- Li2NiF6 (space group P312): r2SCAN+U incompressibility 47 GPa
- BaZnSb2 (space group P2_1/m): DFT (PBEsol) calculated band gap 0.00 eV
- rhombohedral CsGeBr3 (space group R3m): r2SCAN meta-GGA enthalpy of formation -1.24 eV per atom
- BaCdTlH (space group P4/nmm): rev-vdW-DF2 volume per atom 25.4 Å³ per atom
- PmTaO4 (space group P2/c): r2SCAN meta-GGA D_calc 8.28 g/cm³, formation energy with respect to competing phases -69 meV/atom
- Cd5S4Br2 (space group P-4m2): r2SCAN meta-GGA effective mass of electrons 0.23 m_e
- MnFeO3 (space group P-1): r2SCAN+U maximum local magnetic moment 3.88 Bohr magnetons, J_s 0.23 T
- FeSeS (space group P2_1/c), temperature: 300, grain: 50: Boltzmann equation in PET-MAD (on a structure that the potential relaxed and DFT didn't) mean phonon thermal conductivity κ_ph at 300 K from the Peierls-Boltzmann equation with a learned interatomic potential 21.90 W/mK, lattice thermal conductivity (LTC) along the highest-LTC direction, MLFF-based BTE, 300 K 23.70 W/mK, lowest directional lattice thermal conductivity at 300 K from the Boltzmann transport equation with a machine-learning interatomic potential 20.3 W/mK, lattice thermal conductivity anisotropy ratio κ_max/κ_min at 300 K (BTE, machine-learned potential) 1.16, MLIP-BTE average κ_lat at 300 K with no isotope scattering 23.50 W/mK, MLIP-predicted mean relative line width of the phonon modes at 300 K from the Peierls-Boltzmann equation 0.3 %
- TiTaOs2 (space group Fm-3m): r2SCAN meta-GGA enthalpy of formation -0.57 eV per atom
- KNaBe2Sb2 (space group P-6m2): r2SCAN meta-GGA calculated band gap 0.75 eV
- NaHgSe (space group C2/m): r2SCAN meta-GGA calculated minimum vertical gap between the valence and conduction bands 1.80 eV
- cubic perovskite TlCaF3: r2SCAN meta-GGA volume per atom 17.5 Å³ per atom